Crystal & Symmetry & System & Method & Remark & Average outward breathing displacement of the defect's nearest neighbours [angstrom] & Displacement d$_{max}$ of the most displaced host atom [angstrom] \\
\hline
orthorhombic AsCaMgPSr & Cmc2$_1$, No. 36 & neutral As vacancy (V$_{As}$), periodic cell with 60 atoms & r2SCAN & - & 0.037 & 0.076 \\
tetragonal Ni$_4$P$_2$Ta & P4$_2$/mnm, No. 136 & neutral Ni vacancy (V$_{Ni}$), periodic cell with 28 atoms & r2SCAN & - & -0.052 & 0.154 \\
tetragonal Ca$_2$Pd$_3$PtSi$_4$ & P-4m2, No. 115 & neutral Pt antisite on the Pd site (Pt$_{Pd}$) (5-fold site), periodic cell with 40 atoms & r2SCAN & - & -0.004 & 0.038 \\
tetragonal AlLiO$_4$Zn$_2$ & I-42m, No. 121 & neutral Zn vacancy (V$_{Zn}$), periodic cell with 40 atoms & r2SCAN & - & 0.184 & 0.197 \\
CdPtRh2O6 & Cmmm & neutral Rh vacancy, 30-atom cell & r2SCAN & - & 0.269 & 0.478 \\
monoclinic C$_2$Hf$_4$N$_3$Nb & Cm, No. 8 & neutral Hf vacancy (V$_{Hf}$) (site 4 of 4), periodic cell with 30 atoms & r2SCAN & - & 0.105 & 0.147 \\
trigonal C$_2$CrMo$_3$N$_2$ & P3m1, No. 156 & neutral Mo vacancy (V$_{Mo}$) (next to 6 C), periodic cell with 32 atoms & r2SCAN & - & 0.006 & 0.078 \\
tetragonal CaSi$_3$Zn$_4$ & P4/mmm, No. 123 & neutral Zn antisite on the Si site (Zn$_{Si}$) (5-fold site), periodic cell with 32 atoms & r2SCAN & - & -0.039 & 0.057 \\
Rb2Mn3S4 & Ibam & neutral Mn vacancy (site 2 of 2), 36-atom cell & r2SCAN & not the ground state & 0.237 & 0.371 \\
LiBa3Nb2O9 & P-3m1 & neutral Li-on-Nb antisite, 30-atom cell & r2SCAN & - & 0.106 & 0.209 \\
cubic CSc$_3$Si & Pm-3m, No. 221 & neutral Sc vacancy (V$_{Sc}$), periodic cell with 40 atoms & r2SCAN & - & 0.054 & 0.165 \\
hexagonal vanadium ditelluride (VTe$_2$) & P-6m2, No. 187 & neutral vanadium vacancy (Vac$_{V}$) (site 3 of 3), periodic cell with 36 atoms & rVV10 & - & -0.092 & 0.205 \\
triclinic Al$_7$GaSb$_8$ & P1, No. 1 & neutral Al vacancy (V$_{Al}$) (site 2 of 7), periodic cell with 48 atoms & r2SCAN & - & -0.210 & 0.263 \\
trigonal AgIn$_5$Ni$_2$Pd$_2$ & P3m1, No. 156 & neutral In vacancy (V$_{In}$) (site 5 of 5), periodic cell with 30 atoms & r2SCAN & - & -0.086 & 0.237 \\
monoclinic Cd$_3$Pb$_4$Se$_8$Sn & Pm, No. 6 & neutral Cd vacancy (V$_{Cd}$) (site 3 of 3), periodic cell with 32 atoms & r2SCAN & - & 0.240 & 0.451 \\
monoclinic CdNa$_2$O$_4$Pb & P2/m, No. 10 & neutral Na vacancy (V$_{Na}$) (site 1 of 2), periodic cell with 32 atoms & r2SCAN & - & 0.099 & 0.128 \\
rhombohedral C$_3$Mo$_4$ & R3m, No. 160 & neutral Mo vacancy (V$_{Mo}$) (site 1 of 4), periodic cell with 28 atoms & r2SCAN & - & 0.021 & 0.124 \\
monoclinic CuPt$_3$ & C2/m, No. 12 & neutral Pt vacancy (V$_{Pt}$) (next to 12 Pt), periodic cell with 36 atoms & r2SCAN & - & -0.065 & 0.077 \\
CdHg4Te5 & I-4 & neutral Cd-on-Te antisite (next to 4 Hg), 30-atom cell & r2SCAN & - & -0.017 & 0.083 \\
UAuCu4 & F-43m & neutral Au-on-U antisite, 24-atom cell & PBEsol & not the ground state & -0.029 & 0.052 \\
cubic CsF$_3$V & Pm-3m, No. 221 & neutral vanadium vacancy (Vac$_{V}$), periodic cell with 40 atoms & r2SCAN & - & 0.241 & 0.241 \\
TlMo2O2Cl7 & Pmmn & neutral Cl vacancy (site 2 of 3), 24-atom cell & r2SCAN+rVV10 & - & 0.051 & 2.658 \\
Cd5ZnS6 & Pm & neutral S vacancy (site 4 of 6), 24-atom cell & r2SCAN & - & -0.035 & 0.651 \\
monoclinic C$_4$Ti$_7$Zr & Pm, No. 6 & neutral C vacancy (V$_{C}$) (site 1 of 3), periodic cell with 36 atoms & r2SCAN & - & 0.049 & 0.132 \\